First-principles data

r2SCAN predicts that monoclinic Y6NS5 [C2/m] has a volume per atom of 20 Å3/atom. r2SCAN predicts that tetragonal Zn2Cu4TiMg [P4/mmm] has a volume per atom of 13 Å3/atom. r²SCAN+rVV10 predicts that cubic Cr4ZnCuTe8 [F-43m] has a volume per atom of 25 Å3/atom. r2SCAN predicts that TiNb4Mo [P-3m1] has a volume per atom of 17 Å3/atom. r2SCAN predicts that orthorhombic Zn5AuPt6 [Immm] has a volume per atom of 15 Å3/atom. r2SCAN predicts that Co4Ni4Ir [I4/mmm] has a volume per atom of 11 Å3/atom. r2SCAN gives Li4ZrS4 [C2/m] a volume per atom of 19 Å3/atom. r2SCAN predicts that orthorhombic CuPt2Ba3 [Pnma] has a volume per atom of 30 Å3/atom. r2SCAN predicts that orthorhombic NiY10Si5 [Fmm2] has a volume per atom of 24 Å3/atom. r²SCAN+rVV10 gives monoclinic InAgBaP2 [C2/m] a volume per atom of 26 Å3/atom. r2SCAN gives hexagonal Al2C [P6_3/mmc] a volume per atom of 13 Å3/atom. r²SCAN+rVV10 gives UCdBi2 [P4/mmm] a volume per atom of 27 Å3/atom.